First-principles data

the gas-phase dissociative electron attachment e⁻ + SnMe2(vinyl) → SnMe2⁻ + C2H3 was studied in ωB97M-V//ωB97X-D3(BJ) (remark: not checked against measurements), where its thermochemical threshold at 0 K equals 1.30 eV.